Simulation summary

Crystal, System, Functional, Remark, Result
Si0.5Ge0.5(100)(2×1) with one H per dimer atom, "etch step (*Ge)2(*GeH)SiH + H(g) → (*Ge)2SiH2 + *GeH• (H• breaking the Si-Ge dimer bond, from the Si side), at a site where one Si atom starts bonded to H at 1.49, Ge at 2.38, Ge at 2.39, Ge at 2.44 Å, 1.22 nm² cell", r²SCAN+rVV10, this method missed its lab check on barriers; no saddle was found; one random arrangement of the alloy; semilocal DFT tends to lower or remove radicals' barriers, Ea from the initial state of the path 0.00 eV
"H-covered Si(001)-2×1, calculated in a cell of four dimers", "reaction H* + H* → H2(g) (recombinative desorption) at the two atoms of one dimer (Si-H and Si-H), 1.18 nm² cell", HSE06-D3(BJ)//r²SCAN+rVV10, r2SCAN+rVV10 missed its lab check on barriers, energy barrier 2.64 eV; ΔE‡_rev (adsorbed products) 0.53 eV
Mo(110) with 0.9 Cl per nm² on its terrace, "etch step *MoO2Cl + *Cl → MoO2Cl2(g) (the Mo is an adatom, and takes Cl from the terrace), 1.12 nm² cell", rev-vdW-DF2//r²SCAN+rVV10, not checked against measurements; a higher saddle may lie on the way, "reaction barrier 0.66 eV; barrier for the reverse step, starting from the adsorbed products 0.05 eV; max_(i<j) (Ej − Ei) along the reaction path, including desorption 5.43 eV"
"methylated amorphous SiO2 (a model of SiOCH), with 2.8 Si-CH3 and 1.4 OH per nm²", "reaction O-H* + SiHCl3 → O-SiCl3* + H2, 1.45 nm² cell", r²SCAN+rVV10, this method missed its lab check on barriers; one patch of a glass that a learned potential made; the slab may have a lower form, Ea from the adsorbed state 1.61 eV; ΔETS (vs. separated reactants) 1.11 eV
clean TiN (100) facet, "reaction HBpin → B(pin)* + H* (HBpin = pinacolborane), 1.16 nm² cell", rev-vdW-DF2//r²SCAN+rVV10, r2SCAN+rVV10 missed its lab check on barriers, Ea from the adsorbed state 1.30 eV; ΔETS (vs. separated reactants) -0.15 eV
unmodified α-MoO3(010) surface, "ligand transfer O* + SOCl2 → O-SOCl* + Cl*, which hands Cl to a top Mo atom (originally bonded to 6 O), 1.29 nm² cell", r²SCAN+rVV10, not checked against measurements; a lower path may exist; the slab may be too thin, "intrinsic activation energy (relative to the adsorbed reactant) 1.82 eV; apparent activation barrier relative to the separated reactants 1.53 eV; activation energy of the reverse reaction 0.35 eV; effective activation energy Ea,eff (largest uphill climb from any state to a later one) 1.82 eV"
clean Ir(111), "reaction BuSH → SBu* + H* (by S-H scission; BuSH = butanethiol), 1.02 nm² cell", optB88-vdW//r²SCAN+rVV10, r2SCAN+rVV10 missed its lab check on barriers, Ea from the adsorbed state 0.28 eV; ΔETS (vs. separated reactants) -1.41 eV
"HfO2(-111) (monoclinic, fluorinated surface, 18.3 F/nm²)", "ligand transfer F* + AlCl(CH3)2 → CH3* + AlFCl(CH3), which hands CH3 to a top Hf atom (originally bonded to 5 F and 3 O; already with 1 CH3 in place of as many F), 1.31 nm² cell", rev-vdW-DF2//r²SCAN+rVV10, "r2SCAN+rVV10 missed its lab check on barriers; a higher saddle may lie on the way; a lower path may exist; a surface atom is also pulled from its site; the barrier may be largely the molecule's release from another site; the starting surface has a lower form; the surface is metastable, as it has a lower form; this method's largest rise lies between other states", "intrinsic activation energy (relative to the adsorbed reactant) 1.12 eV; apparent activation barrier relative to the separated reactants -0.10 eV; barrier for the reverse step, starting from the adsorbed products 0.93 eV"
Ge(100)-2×1 with the dangling bond of every dimer atom saturated by one Cl, "etch step (*Ge)2(*GeCl)GeCl + HF(g) → (*Ge)2(*GeCl)GeF + HCl(g) (HF replacing Cl), 1.28 nm² cell", HSE06-D3(BJ)//r²SCAN+rVV10, r2SCAN+rVV10 missed its lab check on barriers, "energy barrier from the adsorbed reactants to the transition state 1.10 eV; transition state energy ETS referenced to the free reactants 0.87 eV; ΔE‡_rev (adsorbed products → TS) 0.54 eV; ΔE_overall (maximum of later-state minus earlier-state energy, incl. desorption) 1.10 eV"
"amorphous WO3 slab with a surface OH density of 4.1 per nm², modeling the native oxide on tungsten", "reaction aniline → NHPh* + H* (by N-H scission), 1.46 nm² cell", optB88-vdW//r²SCAN+rVV10, r2SCAN+rVV10 missed its lab check on barriers; one patch of a glass that a learned potential made, Ea from the adsorbed state 1.67 eV; ΔETS (vs. separated reactants) 0.49 eV
amorphous Si3N4 slab terminated by F (4.3 per nm²) and NH (4.3 per nm²), "reaction F* + BuSH → SBu* + HF (BuSH = butanethiol), 1.16 nm² cell", optB88-vdW//r²SCAN+rVV10, r2SCAN+rVV10 missed its lab check on barriers; its edge-sharing tetrahedra may be unusually reactive; one patch of a glass that a learned potential made; the slab has a lower form, Ea from the adsorbed state 1.75 eV; ΔETS (vs. separated reactants) 0.92 eV
hydroxyl-covered α-Al2O3(0001) surface bearing 15.3 bridging OH groups nm⁻², "reaction Ru(dmbd)(CO)3 → Ru(dmbd)(CO)2* + CO (neutral ligand's displacement; dmbd = 2,3-dimethylbutadiene), 1.37 nm² cell", ωB97M-V//r²SCAN+rVV10, not checked against measurements, "activation barrier from the adsorbed state 1.57 eV; relative energy of the transition state (zero = separated reactants) 0.89 eV; ΔE‡_rev (adsorbed products) 0.77 eV; ΔE‡_overall, largest rise from any state to a subsequent one, desorption step included 1.57 eV"
otherwise clean Ge(001)-(2×1) with the first atom dimerised to one Sb atom, "reaction H* + H* → H2(g) (recombinative desorption) at neighbouring atoms of two dimers in one row (Ge-H and Ge-H), 2.56 nm² cell", RPBE//r²SCAN+rVV10, r2SCAN+rVV10 missed its lab check on barriers, energy barrier 1.39 eV; ΔE‡_rev (adsorbed products) 0.61 eV
clean Ru(0001), "reaction [C2H3O2]* + TiCl4 → Cl* + [C2H3O2]TiCl3* at a full inhibitor layer of acetic acid (bound by AcOH → C2H3O2* + ½ H2; 7.6 per nm²), 1.57 nm² cell", rev-vdW-DF2//r²SCAN+rVV10, "not checked against measurements; the adsorbed precursor is ionized, so this holds only at about one per cell", Ea from the adsorbed state 2.06 eV
clean W(110), "reaction SiH3* → SiH2* + H* (further dissociation; following SiH4 → SiH3* + H*; the grafted Si is bonded to three W of the surface), 1.13 nm² cell", RPBE//r²SCAN+rVV10, not checked against measurements, energy barrier 0.04 eV; activation energy of the reverse reaction 0.40 eV